Q: What does OFR2 give for a V_Zn× center in antiperovskite Fe₃ZnC (35-atom cell)?
A: The near-Fermi-level density of states (DOS, window half-width ≈ 0.4 eV) is 0.940 states/eV per atom, the near-EF spin polarization is -38.40 % and the largest on-site spin moment is 1.833 μB.

Task: estimate the r²SCAN+SOC result for an Ag_Nb center in Nb₂C (P3̄m1, trigonal) (1 in 18).
Answer: near-Fermi-level density of states (DOS, window half-width ≈ 0.4 eV) 0.391 states/eV per atom

Task: estimate the v2-sregTM result for Sr2Ir2GaSi (P4mm).
Answer: near-Fermi-level density of states (DOS, window half-width ≈ 0.4 eV) 0.483 states/eV per atom

Q: What does DFT-PBEsol give for Pd substituting for Pt (site 1 of 5) in VPt14Zn (P4/mmm) (1 in 28)?
A: The near-Fermi-level density of states (DOS, window half-width ≈ 0.4 eV) is 1.078 states/eV per atom.

Q: What does GAM give for a V_Zn× center (14-fold site) in TaCu₂Zn₃ (P4/mmm, tetragonal) (24-atom cell)?
A: The near-Fermi-level density of states (DOS, window half-width ≈ 0.4 eV) is 0.411 states/eV per atom.

Q: What does DFT-HSE06 give for a Rh_Nb center in Nb₃Se₄ (P6₃/m, hexagonal) (1 in 12)?
A: The near-Fermi-level density of states (DOS, window half-width ≈ 0.4 eV) is 0.246 states/eV per atom.

Q: What does DFT-PBEsol give for CaFe₂BiO₆ (R3, rhombohedral)?
A: The near-Fermi-level density of states (DOS, window half-width ≈ 0.4 eV) is 0.475 states/eV per atom, the near-EF spin polarization is -55.24 % and the largest on-site spin moment is 2.687 μB.

Q: What does DFT-r2SCAN give for a Sb_In× center (site 3 of 6) in In₆P₂As₃Sb (P3m1, trigonal) (36-atom cell)?
A: The near-Fermi-level density of states (DOS, window half-width ≈ 0.4 eV) is 0.414 states/eV per atom.

Q: What does DFT-HSE06 give for a Cu_Ti× center (next to 8 Ru) in Ti₃Ru₂Cu (P4/mmm, tetragonal) (24-atom cell)?
A: The near-Fermi-level density of states (DOS, window half-width ≈ 0.4 eV) is 0.510 states/eV per atom.

Task: estimate the DFT-r2SCAN result for MgSc₂Zn (P4/mmm, tetragonal).
Answer: near-Fermi-level density of states (DOS, window half-width ≈ 0.4 eV) 0.847 states/eV per atom

Q: What does HISS give for a Ba_Sr center in SrRuIr₂Ga₄ (R3̄m, rhombohedral) (1 in 4)?
A: The near-Fermi-level density of states (DOS, window half-width ≈ 0.4 eV) is 0.266 states/eV per atom.

Task: estimate the N12 result for a Ta_Y center (next to 3 As, 2 Bi and 1 Se) in Y₄BiAs₂Se (P2/m, monoclinic) (1 in 16).
Answer: near-Fermi-level density of states (DOS, window half-width ≈ 0.4 eV) 0.330 states/eV per atom

Q: What does DFT-PBEsol give for a Hf_Zr center (site 1 of 2) in Zr₃W₃C₅ (Cm, monoclinic) (16.7% Hf)?
A: The near-Fermi-level density of states (DOS, window half-width ≈ 0.4 eV) is 0.363 states/eV per atom.

Task: estimate the DFT-PBEsol result for Mg2Au4CuSn (R-3m).
Answer: near-Fermi-level density of states (DOS, window half-width ≈ 0.4 eV) 0.285 states/eV per atom

Q: What does SCAN+rVV10 give for YHf2Zr3N6 (P-1)?
A: The near-Fermi-level density of states (DOS, window half-width ≈ 0.4 eV) is 0.293 states/eV per atom.

Q: What does OFR2 give for a V_W× center (site 1 of 2) in TaNbW₂Se₈ (P3m1, trigonal) (36-atom cell)?
A: The near-Fermi-level density of states (DOS, window half-width ≈ 0.4 eV) is 0.611 states/eV per atom.

Q: What does DFT-HSE06 give for an As_O center in cubic ReO₃ (1 in 24)?
A: The near-Fermi-level density of states (DOS, window half-width ≈ 0.4 eV) is 0.210 states/eV per atom.

Q: What does BLYP give for Zr substituting for Nb in Hf2NbSb (P4/mmm) (1 in 8)?
A: The near-Fermi-level density of states (DOS, window half-width ≈ 0.4 eV) is 0.738 states/eV per atom.

Q: What does r²SCAN+SOC give for Ti₃TaGe₂Si₆ (C222, orthorhombic)?
A: The near-Fermi-level density of states (DOS, window half-width ≈ 0.4 eV) is 0.269 states/eV per atom.

Task: estimate the GAM result for a Cu_Ga× center in Mg₄CuGa (C2/c, monoclinic) (24-atom cell).
Answer: near-Fermi-level density of states (DOS, window half-width ≈ 0.4 eV) 0.380 states/eV per atom

Task: estimate the DFT-PBEsol result for MgCd3B8 (P6/mmm).
Answer: near-Fermi-level density of states (DOS, window half-width ≈ 0.4 eV) 0.219 states/eV per atom and ΔE_mix vs. P6/mmm MgB₂ and P6/mmm CdB₂ 6.655 meV/atom

Q: What does r²SCAN+rVV10 give for a Ga_Ag× center in Ag₆InGa₈ (R3̄, rhombohedral) (30-atom cell)?
A: The near-Fermi-level density of states (DOS, window half-width ≈ 0.4 eV) is 0.277 states/eV per atom.

Q: What does BEEF-vdW give for a V_As× center in Mo₂AsS₂ (P1̄, triclinic) (30-atom cell)?
A: The near-Fermi-level density of states (DOS, window half-width ≈ 0.4 eV) is 0.365 states/eV per atom.

Task: estimate the TM result for Hf6PdIn2 (P-62m).
Answer: near-Fermi-level density of states (DOS, window half-width ≈ 0.4 eV) 0.936 states/eV per atom

Q: What does vdW-DF give for Bi substituting for In (next to 2 In and 10 Sr) in Sr7In3O2 (P2/m) (1 in 6)?
A: The near-Fermi-level density of states (DOS, window half-width ≈ 0.4 eV) is 0.423 states/eV per atom.

Task: estimate the DFT-PBEsol result for MnZnSnO4 (Imma).
Answer: near-Fermi-level density of states (DOS, window half-width ≈ 0.4 eV) 0.193 states/eV per atom and largest on-site spin moment 4.121 μB

Task: estimate the DFT-HSE06 result for a neutral Si interstitial in HfCoSi (Pnma) (24-atom cell).
Answer: near-Fermi-level density of states (DOS, window half-width ≈ 0.4 eV) 0.254 states/eV per atom

Q: What does WC give for RuFeSi (Cmcm, orthorhombic)?
A: The near-Fermi-level density of states (DOS, window half-width ≈ 0.4 eV) is 0.851 states/eV per atom, the near-EF spin polarization is -23.86 % and the largest on-site spin moment is 2.024 μB.

Q: What does r²SCAN+SOC give for a Pb_Sb center in Ti₅CuSb₃ (P6₃/mcm, hexagonal) (1 in 12)?
A: The near-Fermi-level density of states (DOS, window half-width ≈ 0.4 eV) is 0.700 states/eV per atom.

Task: estimate the DFT-HSE06 result for W substituting for Pu in PuRuB4 (Cmmm) (1 in 4) (remark: not the ground state).
Answer: near-Fermi-level density of states (DOS, window half-width ≈ 0.4 eV) 0.200 states/eV per atom, near-EF spin polarization -11.33 %, M_tot per cell 13.59 μB and largest on-site spin moment 4.302 μB

Q: What does DFT-PBEsol give for AgTlRhF6 (P312)?
A: The near-Fermi-level density of states (DOS, window half-width ≈ 0.4 eV) is 0.673 states/eV per atom, the near-EF spin polarization is -34.77 % and the largest on-site spin moment is 0.452 μB.

Q: What does SG4 give for an Al_In center (next to 4 N) in In₄N₃As (Cm, monoclinic) (1 in 16)?
A: The near-Fermi-level density of states (DOS, window half-width ≈ 0.4 eV) is 0.096 states/eV per atom.